Simulation summary

(0001)-oriented α-Al2O3 with a hydroxylated surface, 15.3 bridge-bonded OH per nm², reaction O-H* + O-AlBr2* → (O)2AlBr* + HBr (later ligand exchange; following O-H* + AlBr3 → O-AlBr2* + HBr; the grafted Al is bonded to one O and two OH of the surface), 1.37 nm² cell | ωB97M-V//r2SCAN+rVV10 (remark: r2SCAN+rVV10 missed its lab check on barriers) | activation energy: 0.47 eV | E_a,rev (from an intermediate): 0.15 eV | overall energy barrier including desorption (largest rise from any state to a later one): 0.77 eV
hydroxylated (010) surface of β-Ga2O3 with terminal and bridging OH densities of 5.8 and 5.8 nm⁻², respectively, reaction O-H* + O-Ga(OH)2* → (O)2Ga(OH)* + H2O (condensation; following O-H* + GaMe3 → O-GaMe2* + CH4 and then O-GaMe2* + H2O → O-GaMe(OH)* + CH4 and then O-GaMe(OH)* + H2O → O-Ga(OH)2* + CH4; the grafted Ga is bonded to one O and one OH of the surface), 1.37 nm² cell | rev-vdW-DF2//r2SCAN+rVV10 (remark: not checked against measurements; a higher saddle may lie on the way; may be largely strain) | activation energy: 0.46 eV | energy barrier of the reverse surface reaction, from adsorbed products: 0.03 eV
amorphous phase of La2Si2O7, reaction Si-O + NH3 → Si-NH2 + H-O of one molecule with one Si-O bond, at the bond with the lowest transition state found | r2SCAN+rVV10 (remark: barely checked against measurements; a learned potential made the glass; probably about 0.2 eV too low, to judge by coupled cluster on molecules; the search is unsure in glasses with a metal; includes the molecule's move from another atom, where it may react more easily) | barrier height from the molecule's lowest-energy configuration adjacent to the bond: 0.93 eV
bare Ir(111) facet, reaction Et* → CH2=CH2* + H* (ligand's decomposition on a metal; following C2H6 → Et* + H), 1.02 nm² cell | r2SCAN+rVV10 | activation energy: 0.45 eV | E_a,rev (from an intermediate): 0.60 eV
otherwise clean GaAs(001) surface in its c(4×4)α reconstruction, reaction H2(g) + Cl* → H* + HCl(g) (exchange with a surface group; the molecule's H atom bonds to the surface group's Cl atom, and the rest of the molecule stays on the surface) at a surface Ga atom, a neighbouring As bears H, the dimer is the middle one of its block, 1.28 nm² cell | r2SCAN+rVV10 (remark: not checked against measurements) | energy barrier measured from the adsorbed state: 1.55 eV | E_TS relative to separated reactants: 1.47 eV | energy barrier of the reverse surface reaction, from adsorbed products: 0.58 eV | overall energy barrier including desorption (largest rise from any state to a later one): 1.55 eV
NH2/OH/NH-terminated a-Si2N2O (1.7, 3.4 and 3.4 groups/nm², respectively), etch step (*N)(*O)2Si(OH) + H2O(g) → (*N)(*O)Si(OH)2 + *OH (H2O breaking the Si-O back bond, with a neighbouring group of the surface as the proton's relay), at the Si that starts bonded to O at 1.62, O at 1.63, O at 1.63 and N at 1.71 Å, whose 1.63 Å bond breaks, 1.18 nm² cell | RPBE//r2SCAN+rVV10 (remark: r2SCAN+rVV10 missed its lab check on barriers; a lower path may exist; its edge-sharing tetrahedra may be unusually reactive; one patch of a glass that a learned potential made; one site of one small amorphous model; the surface is metastable, as it has a lower form) | activation energy E_a with respect to the adsorbed reactant state: 2.74 eV | TS energy relative to isolated reactants: 2.18 eV | backward barrier: 1.60 eV
adsorbate-free m-WO3(001), etch step SF4(g) → F (on 1 W) + SF3 (on 1 O) (SF4 breaking its S-F bond), 1.08 nm² cell | HSE06-D3(BJ)//r2SCAN+rVV10 (remark: not checked against measurements; a higher saddle may lie on the way) | energy barrier from the adsorbed state: 1.60 eV | transition state energy with respect to the separated reactants: 0.93 eV | barrier height for the reverse reaction: 0.88 eV | effective barrier, defined as the largest rise from any state to a later state: 1.60 eV
clean TiN(111) surface with titanium termination, etch step HF(g) → F (on 3 Ti) + H (on 3 Ti) (HF breaking its H-F bond), 0.93 nm² cell | rev-vdW-DF2//r2SCAN+rVV10 (remark: not checked against measurements; its electronic state is in doubt; r2SCAN+rVV10's magnetism here may be an artefact) | energy barrier from the adsorbed state: 0.00 eV | transition state energy with respect to the separated reactants: -0.47 eV | barrier height for the reverse reaction: 3.15 eV